Calculated properties

r2SCAN run on K6Cu3MnTa2Se4S8 (space group Fddd) finished: computed band gap = 0.46 eV
r2SCAN run on Fe4AlSi3 (space group R3) finished: shear modulus = 117 GPa, Young's modulus = 289 GPa
r2SCAN run on Ga4BN5 (space group P-4m2) finished: volume = 11.7 Å³/atom
r2SCAN run on GeSi64 (space group P-43m) finished: volume = 20.0 Å³/atom
r2SCAN run on Y6Hf7P14 (space group R-3) finished: density = 6.60 g/cm³, energy above competing phases = 28 meV/atom, cohesive energy = 5.91 eV/atom, states at Fermi level = 0.24 per eV per atom
r2SCAN+rVV10 run on NaAc2O2 (space group I4/mmm) finished: formation energy = -2.41 eV/atom
PBEsol run on ThNb2C3 (space group Immm) finished: bulk modulus = 229 GPa
PBEsol run on AcRu2Ge2 (space group I4/mmm), (0 0 1) face finished: work function = 2.17 eV
r2SCAN+rVV10 run on Sr2CuSiI (space group P6_3/mmc) finished: density = 4.59 g/cm³, cohesive energy = 3.79 eV/atom, states at Fermi level = 0.296 per eV per atom
PET-MAD run on PtSi2 (space group Fm-3m), (1 1 1) face finished: adsorption energy of whole H2O by a learned potential, which relaxed the structures = -0.10 eV
r2SCAN run on Na12Nb4O15(O2) (space group P1), (1 1 0) face finished: surface energy = 0.71 J/m2
r2SCAN run on Zr4Mn3Fe3Pd2 (space group P-6m2) finished: volume = 16.4 Å³/atom
HSE06+D3 run on Ba3Sn(PF6)8 (space group Amm2) finished: computed band gap = 7.55 eV
r2SCAN run on RbZr4O2N3 (space group R-3m) finished: shear modulus = 99 GPa, Young's modulus = 247 GPa
r2SCAN run on Sc3Ta2Pb2B8 (space group Immm) finished: computed band gap = 0.00 eV
r2SCAN run on YSi3 (space group P-6m2), (0001) face finished: work function = 4.56 eV